DFT results

dielectric-dependent range-separated hybrid r2SCAN run on interstitial selenium within the layer of free-standing single-layer 1T-PtSe₂ (remark: the same atoms are lower as another defect; such values missed their lab check) finished: (1+/2+) defect level above the top of the valence band = -0.19 eV, (1+/2+) defect level below the bottom of the conduction band = 2.67 eV, ε(+2/+1) − E_vac = -6.64 eV, (0/1+) defect level above the top of the valence band = 0.67 eV, donor ionization energy (0/1+) = 1.80 eV, ε(+1/0) − E_vac = -5.77 eV
DD-RSH-CAM run on cristobalite-like GeSe₂ (space group I4̄2d), zinc-on-germanium substitution (ZnGe) finished: (2-/0) defect level above the top of the valence band = 1.31 eV, (2-/0) defect level below the bottom of the conduction band = 1.56 eV
DD-RSH-CAM run on α-GeTe (space group R3m), nickel in an interstitial position (Niᵢ) (remark: a lower state may be missing; spin-orbit coupling matters here, and is left out; less sure for a partly filled d or f shell; a charge may not be stable; this method missed its lab check) finished: (1+/2+) defect level above the top of the valence band = 0.18 eV, (1+/2+) defect level below the bottom of the conduction band = 0.36 eV
DD-r2SCAN run on zinc-blende GaP (space group F-43m), O on P's site, net spin 1 μB at charge 0 and 0 μB at charge -1 finished: acceptor ionization energy (1-/0) = 1.52 eV, (1-/0) defect level below the bottom of the conduction band = 0.84 eV